When Ni₆WZn (P4/mmm) is calculated with LDA, the volume is 10.9 Å³/atom.

When Fe₄RuTa (F-43m) is calculated with PBEsol (remark: doubtful), the net magnetic moment is 0.98 μB/atom.